DFT results

Within PBEsol, ScRuRh2B [P4/mmm] is found to have a single-crystal elastic constant C33 of 468.7 GPa, a single-crystal elastic constant C44 of 103.4 GPa, a free-carrier plasma energy averaged over all directions of 4.181 eV, a free-carrier plasma energy in the ab plane of 3.808 eV, an intraband plasma frequency ωp (E ∥ c) of 4.842 eV and a direction-averaged resistivity scaling figure of merit (ρ0λ) of 13.05 10⁻¹⁶ Ω m².
Y2ZnGeO6 [R3] was studied in HISS+SOC, where its single-crystal elastic constant C33 equals 139.5 GPa, its single-crystal elastic constant C44 equals 62.91 GPa, its VRH Poisson's ratio equals 0.285, its aggregate compressional wave velocity VP equals 6.153 km/s, its polycrystalline transverse sound velocity equals 3.376 km/s and its Debye temperature ΘD from the average sound velocity equals 499.6 K.
LaZnSi [P63/mmc, no. 194] was studied in r2SCAN, where its single-crystal elastic constant C33 equals 129.7 GPa, its single-crystal elastic constant C44 equals 61.20 GPa, its VRH Poisson's ratio equals 0.194, its aggregate compressional wave velocity VP equals 5.369 km/s, its polycrystalline transverse sound velocity equals 3.308 km/s and its Debye temperature ΘD from the average sound velocity equals 384.7 K.
Sr2OsGa [R3m] was studied in PBEsol, where its single-crystal elastic constant C33 equals 22.30 GPa, its single-crystal elastic constant C44 equals 3.64 GPa, its free-carrier plasma energy averaged over all directions equals 3.253 eV, its free-carrier plasma energy in the ab plane equals 3.277 eV, its intraband plasma frequency ωp (E ∥ c) equals 3.205 eV and its direction-averaged resistivity scaling figure of merit (ρ0λ) equals 19.86 10⁻¹⁶ Ω m².
LiCa2SbO [P4/mmm, no. 123] was studied in PBEsol, where its single-crystal elastic constant C33 equals 96.90 GPa, its single-crystal elastic constant C44 equals 55.84 GPa, its VRH Poisson's ratio equals 0.185, its aggregate compressional wave velocity VP equals 5.694 km/s, its polycrystalline transverse sound velocity equals 3.541 km/s and its Debye temperature ΘD from the average sound velocity equals 433.3 K.
LaZnAs [P3m1, no. 156] was studied in PBEsol, where its single-crystal elastic constant C33 equals 74.79 GPa, its single-crystal elastic constant C44 equals 64.09 GPa, its free-carrier plasma energy averaged over all directions equals 1.702 eV, its free-carrier plasma energy in the ab plane equals 1.912 eV, its direction-averaged resistivity scaling figure of merit (ρ0λ) equals 82.39 10⁻¹⁶ Ω m² and its basal-plane ρλ equals 67.10 10⁻¹⁶ Ω m².
Within PBEsol, LaRu2SiAs [I4mm] is found to have a single-crystal elastic constant C33 of 185.0 GPa, a single-crystal elastic constant C44 of 84.65 GPa, a free-carrier plasma energy averaged over all directions of 4.053 eV, a free-carrier plasma energy in the ab plane of 3.197 eV, an intraband plasma frequency ωp (E ∥ c) of 5.371 eV and a direction-averaged resistivity scaling figure of merit (ρ0λ) of 15.58 10⁻¹⁶ Ω m².
Within PBEsol, Ag2InSnSb2 [R3m] is found to have a single-crystal elastic constant C33 of 65.70 GPa, a single-crystal elastic constant C44 of 9.93 GPa, a VRH Poisson's ratio of 0.444, an aggregate compressional wave velocity VP of 3.152 km/s, a polycrystalline transverse sound velocity of 1.003 km/s and a Debye temperature ΘD from the average sound velocity of 116.3 K.